DFT results

[PBEsol+D3] AlGa5N3P3 (space group Cm, No. 8) (remark: doubtful: it includes the strain energy of another functional's geometry): energy of mixing from Ga5AlN6 and Ga5AlP6 in the Cm structure = 158.0 meV/atom